| Crystal | Space group | Functional | Result |
|---|---|---|---|
| Mg2Ni3Al9 | C2/c | r2SCAN | 3d orbital population per Ni atom (occupied states) 8.9; DOS-weighted average of E − EF over occupied Ni 3d states -2.74 eV; 3p orbital population per Al atom (occupied states) 2.4; DOS-weighted average of E − EF over occupied Al 3p states -4.11 eV |
| lanthanum gold germanide LaAuGe3 | No. 63 | r2SCAN | 4s orbital population per Ge atom (occupied states) 1.5; DOS-weighted average of E − EF over occupied Ge 4s states -8.61 eV; 4p orbital population per Ge atom (occupied states) 2.7; DOS-weighted average of E − EF over occupied Ge 4p states -3.69 eV |
| TiNb2Ir | P42/mmc | r2SCAN | 3d orbital population per Ti atom (occupied states) 2.8; DOS-weighted average of E − EF over occupied Ti 3d states -1.62 eV; 4d orbital population per Nb atom (occupied states) 4.3; DOS-weighted average of E − EF over occupied Nb 4d states -2.29 eV; 5d orbital population per Ir atom (occupied states) 7.8; DOS-weighted average of E − EF over occupied Ir 5d states -3.38 eV |
| Ba3(Te2O5)(TeO3)Br2 | No. 62 | r2SCAN | 5p orbital population per Ba atom (occupied states) 5.9; band center ε_5p − E_VBM of occupied Ba states -10.41 eV; 5s orbital population per Te atom (occupied states) 1.3; band center ε_5s − E_VBM of occupied Te states -7.93 eV; 5p orbital population per Te atom (occupied states) 2.0; band center ε_5p − E_VBM of occupied Te states -3.82 eV |
| sodium yttrium uranium sulfide Na3Y2US6 | No. 12 | r2SCAN | 4d orbital population per Y atom (occupied states) 1.7; 6d orbital population per U atom (occupied states) 2.0; 5f orbital population per U atom (occupied states) 3.2; band center ε_5f − E_VBM of occupied U states -0.19 eV; 3p orbital population per S atom (occupied states) 4.9; band center ε_3p − E_VBM of occupied S states -3.84 eV |
| europium aluminum hydride EuAlH5 | No. 19 | r2SCAN | 1s orbital population per H atom (occupied states) 1.2; band center ε_1s − E_VBM of occupied H states -5.32 eV |
| lanthanum cerium selenide LaCeSe3 | No. 62 | r2SCAN+rVV10 | 4p orbital population per Se atom (occupied states) 4.6; band center ε_4p − E_VBM of occupied Se states -2.89 eV |
| lanthanum iridium tin germanide La4Ir2Sn3Ge2 | No. 12 | r2SCAN | 4p orbital population per Ge atom (occupied states) 2.7; DOS-weighted average of E − EF over occupied Ge 4p states -2.90 eV |
| lanthanum iron platinum germanide La2FePt3Ge4 | No. 115 | r2SCAN | 5d orbital population per La atom (occupied states) 2.1; DOS-weighted average of E − EF over occupied La 5d states -2.80 eV; 4f orbital population per La atom (occupied states) 0.2; DOS-weighted average of E − EF over occupied La 4f states -1.95 eV; 3d orbital population per Fe atom (occupied states) 6.7; DOS-weighted average of E − EF over occupied Fe 3d states -2.72 eV |
| Ba3Mn2V4O14F2 | No. 12 | r2SCAN+U | 5p orbital population per Ba atom (occupied states) 5.9; band center ε_5p − E_VBM of occupied Ba states -10.68 eV; 3d orbital population per Mn atom (occupied states) 5.1; band center ε_3d − E_VBM of occupied Mn states -1.82 eV; 3d orbital population per V atom (occupied states) 3.0; band center ε_3d − E_VBM of occupied V states -3.77 eV |
| Rb2OsBr5Cl | No. 107 | r2SCAN+rVV10 | 3p orbital population per Cl atom (occupied states) 5.4; band center ε_3p − E_VBM of occupied Cl states -3.63 eV |
| magnesium aluminum boride MgAlB4 | No. 71 | r2SCAN | 3p orbital population per Al atom (occupied states) 1.5; DOS-weighted average of E − EF over occupied Al 3p states -7.49 eV; 2p orbital population per B atom (occupied states) 2.8; DOS-weighted average of E − EF over occupied B 2p states -4.68 eV |
| CH6LiN5O5 | No. 14 | r2SCAN+rVV10 | 2p orbital population per C atom (occupied states) 2.0; band center ε_2p − E_VBM of occupied C states -4.47 eV; 2p orbital population per O atom (occupied states) 4.8; band center ε_2p − E_VBM of occupied O states -2.67 eV; 2p orbital population per N atom (occupied states) 3.0; band center ε_2p − E_VBM of occupied N states -3.44 eV |
| Rb3CdB5O10 | No. 14 | r2SCAN | 2p orbital population per O atom (occupied states) 5.0; band center ε_2p − E_VBM of occupied O states -2.64 eV |
| Rh3PdSb2 | Pmc21 | r2SCAN | 4d orbital population per Rh atom (occupied states) 8.5; DOS-weighted average of E − EF over occupied Rh 4d states -2.56 eV; 4d orbital population per Pd atom (occupied states) 9.4; DOS-weighted average of E − EF over occupied Pd 4d states -3.24 eV; 5s orbital population per Sb atom (occupied states) 1.5; DOS-weighted average of E − EF over occupied Sb 5s states -10.83 eV |
| La2Cu2Zn intermetallic | No. 65 | r2SCAN | 5d orbital population per La atom (occupied states) 2.5; DOS-weighted average of E − EF over occupied La 5d states -1.98 eV; 4f orbital population per La atom (occupied states) 0.2; DOS-weighted average of E − EF over occupied La 4f states -1.47 eV; 3d orbital population per Cu atom (occupied states) 9.7; DOS-weighted average of E − EF over occupied Cu 3d states -3.36 eV |
| KNa4Cl5 | R-3m | r2SCAN | 3p orbital population per K atom (occupied states) 6.0; band center ε_3p − E_VBM of occupied K states -11.13 eV; 3p orbital population per Cl atom (occupied states) 5.8; band center ε_3p − E_VBM of occupied Cl states -0.74 eV |
| ZrTiB4 | Immm | r2SCAN | 4d orbital population per Zr atom (occupied states) 3.0; DOS-weighted average of E − EF over occupied Zr 4d states -4.01 eV; 3d orbital population per Ti atom (occupied states) 2.8; DOS-weighted average of E − EF over occupied Ti 3d states -2.94 eV; 2p orbital population per B atom (occupied states) 2.5; DOS-weighted average of E − EF over occupied B 2p states -4.98 eV |
| CaIr6Al12 intermetallic | No. 166 | r2SCAN | 5d orbital population per Ir atom (occupied states) 8.3; DOS-weighted average of E − EF over occupied Ir 5d states -2.97 eV; 3p orbital population per Al atom (occupied states) 2.1; DOS-weighted average of E − EF over occupied Al 3p states -3.71 eV |
| HfZr9Sn2 intermetallic | No. 123 | r2SCAN | 5d orbital population per Hf atom (occupied states) 2.9; DOS-weighted average of E − EF over occupied Hf 5d states -1.42 eV; 4d orbital population per Zr atom (occupied states) 3.1; DOS-weighted average of E − EF over occupied Zr 4d states -1.47 eV; 5s orbital population per Sn atom (occupied states) 1.3; DOS-weighted average of E − EF over occupied Sn 5s states -8.10 eV |
| Y8GeSi3Te4 | R-3m | r2SCAN+rVV10 | 4d orbital population per Y atom (occupied states) 2.0; DOS-weighted average of E − EF over occupied Y 4d states -2.34 eV; 4s orbital population per Ge atom (occupied states) 1.4; DOS-weighted average of E − EF over occupied Ge 4s states -7.79 eV; 4p orbital population per Ge atom (occupied states) 3.3; DOS-weighted average of E − EF over occupied Ge 4p states -1.28 eV |
| nickel zinc germanide Ni2ZnGe | No. 225 | r2SCAN | 3d orbital population per Ni atom (occupied states) 9.0; DOS-weighted average of E − EF over occupied Ni 3d states -2.14 eV; 3d orbital population per Zn atom (occupied states) 10; DOS-weighted average of E − EF over occupied Zn 3d states -7.92 eV; 4s orbital population per Ge atom (occupied states) 1.5; DOS-weighted average of E − EF over occupied Ge 4s states -10.13 eV |
| La6CoRh2Pd | R3 | r2SCAN | 5d orbital population per La atom (occupied states) 2.1; DOS-weighted average of E − EF over occupied La 5d states -1.91 eV; 4f orbital population per La atom (occupied states) 0.2; DOS-weighted average of E − EF over occupied La 4f states -1.90 eV; 3d orbital population per Co atom (occupied states) 8.0; DOS-weighted average of E − EF over occupied Co 3d states -1.59 eV |
| AuAsSe | No. 14 | r2SCAN+rVV10 | 4p orbital population per Se atom (occupied states) 4.4; band center ε_4p − E_VBM of occupied Se states -3.52 eV |